crystal  space group  method  result
BiInGa₂S₆  C2/c, monoclinic  DFT-r2SCAN  electrons per atom (filled shells, Ga 4s) 0.9; band centre from the valence band top (filled shells, Ga 4s) -7.93 eV; electrons per atom (filled shells, Ga 4p) 1.7; electrons per atom (filled shells, S 3p) 4.6; band centre from the valence band top (filled shells, S 3p) -2.46 eV
RuHBrCl₆  C2, monoclinic  r2SCAN+rVV10 shifted to the HSE06 gap  calculated onset above band gap 0.02 eV; onset of direct absorption at 10 per μm 1.62 eV; direct absorption at 589 nm 0.68 per μm; efficiency of an ideal solar cell 0.5 μm thick by direct absorption 27.3 %